Computed values

HfZrTiPtS8 (P2/m) by r²SCAN+rVV10 => ΔEf -1.4 eV atom⁻¹
BC2V6 (R-3) by LDA (remark: doubtful: it includes the strain energy of another functional's geometry) => ΔEf -0.4 eV atom⁻¹